Calculated properties

tetragonal CuY2La (#123), (110)-oriented surface, 9.9 Å thick film
functional: GGA-PBEsol
N(E) within ~0.2 eV of EF: 1.123 states/eV per atom

monoclinic Ru6TiSi5 (#12), neutral Ru monovacancy (next to 6 Ru, 7 Si and 1 Ti), simulation box of 36 atoms
functional: r²SCAN
mean radial shift ⟨Δr⟩ of the defect's first neighbours (negative if inward): -0.063 Å
largest atomic shift in the host crystal: 0.148 Å

tetragonal Al2Cu2AuAgMn2 (#115)
functional: SOGGA
net magnetic moment μ: 0.91 μB per atom

monoclinic TiZrSe4 (#10), In substituting for Ti, 1 out of 4
functional: PET-OMAD-S (machine-learned potential)
remark: doubtful: it includes the strain energy of another functional's geometry
substitution energy: 2.78 eV

In3Al2N5 (I-4m2), neutral Al vacancy, 50-atom cell
functional: r²SCANh
computed largest spacing between adjacent energy levels near the Fermi level: 0.760 eV
computed E_gap (HOMO-LUMO): 0.760 eV
net spin magnetisation per cell: 3 μ_B
maximum local spin moment: 0.546 μ_B
measured: Al0.40In0.60N (alloy, P63mc): optical gap = 2.3 eV (film, 298 K, apparent gap, high residual carrier concentration, optical transmittance)

Ti4CoZn3 (P4/mmm), neutral Co vacancy, 32-atom cell, from the pure elements
functional: r²SCAN
remark: doubtful: a missing or small moment may come from starting with too little spin, or none
formation enthalpy: 1.37 eV

InGa4P4As (R3m), (11-20) surface, 7.9 Å film
functional: PBEsol+D3(BJ)
ionization potential: 5.22 eV

CaIr2In7 (I4/mmm), neutral Ir vacancy, 30-atom cell
functional: GGA-PBEsol
N(E) within ~0.4 eV of EF: 0.470 states/eV per atom

cubic In2Ag (#225), neutral In-on-Ag antisite, simulation box of 24 atoms
functional: r²SCAN
mean radial shift ⟨Δr⟩ of the defect's first neighbours (negative if inward): 0.118 Å
largest atomic shift in the host crystal: 0.118 Å

orthorhombic SnCu2S3 (#43)
functional: GGA-PBEsol
E_form: -0.37 eV/atom
measured: SnCu2S3 (phase not stated): formation enthalpy = -263.79 kJ/mol (298 K, from measured reaction enthalpy plus reference data)

AuCu2 (P63/mmc), neutral C interstitial, 36-atom cell, Cu-rich
functional: r²SCAN
formation enthalpy: 3.25 eV

orthorhombic BiSc2SbO8 (#65), (100)-oriented surface, 10.0 Å thick film
functional: r²SCAN
surface energy: 1.80 J m-2

orthorhombic EuH2 (#62), (001)-oriented surface, 10.4 Å thick film
functional: r²SCAN
remark: doubtful: it includes the strain energy of another functional's geometry
surface energy: 0.82 J m-2

tetragonal AlCuIrRu (#99), (110)-oriented surface, 4.0 Å thick film
functional: r²SCAN
surface energy: 2.19 J m-2

monoclinic Pt5Rh2 (#12), (001)-oriented surface, 18.2 Å thick film
functional: LDA
N(E) within ~0.2 eV of EF: 1.915 states/eV per atom

orthorhombic PtPdRb2O4 (#38), (010)-oriented surface, 7.3 Å thick film
functional: SevenNet-l3i5 (machine-learned potential)
surface energy: 0.17 J m-2